Simulation summary

With r²SCAN+rVV10, we obtain for the reaction O-H* + WCl5 → O-WCl4* + HCl on methylated amorphous SiO₂ as a model for SiOCH, with 2.8 Si–CH₃ nm⁻² and 1.4 OH nm⁻² (1.45 nm² of surface per supercell) (remark: this method missed its lab check on barriers; one patch of a glass that a learned potential made; the slab may have a lower form) a surface reaction barrier starting from the adsorbed state of 0.64 eV and an apparent activation energy relative to the separated reactants of -0.28 eV.
Calculations on the reaction Si-H* + SiH3Cl → Si-SiH2Cl* + H2 on Si(100)-(2×1):H with one H per dimer atom (1.18 nm² of surface per supercell) with r²SCAN+rVV10 (remark: this method missed its lab check on barriers) yield a surface reaction barrier starting from the adsorbed state of 2.02 eV and an apparent activation energy relative to the separated reactants of 1.76 eV.